Crystal & Symmetry & Theory & Lowest optical-branch frequency at the BZ center (negative for an imaginary mode) [cm-1] \\
\hline
InAl2Te3 & C2/m & PET-OMat-S+D3(BJ) (machine-learned potential) & 34.12 \\